{"formula": "BaGeAs₂", "sg": "P3m1", "case": "at the lattice parameters of PbGeAs₂", "xc": "PBE+D3(BJ)", "average DOS within approximately ±0.2 eV of the Fermi level [states/eV per atom]": 0.833, "average vF [10⁵ m/s]": 2.540}
{"formula": "CSi3", "sg": "Pmn21", "xc": "PBE", "remark": "doubtful", "average DOS within approximately ±0.2 eV of the Fermi level [states/eV per atom]": 0.100}
{"formula": "MnFeCo3Pd3", "sg": "P4mm", "xc": "AM05", "average DOS within approximately ±0.2 eV of the Fermi level [states/eV per atom]": 1.012, "spin polarization P close to the Fermi level [%]": -34.02, "largest on-site spin moment [μ_B]": 3.144}
{"formula": "VO₂(R)", "case": "biaxially strained by +1% in the (001) plane, cell otherwise fixed", "xc": "r2SCAN", "remark": "doubtful", "average DOS within approximately ±0.2 eV of the Fermi level [states/eV per atom]": 0.860, "strain energy per atom [meV/atom]": 3.133, "average in-plane normal stress (+ tensile, − compressive) [GPa]": 5.618}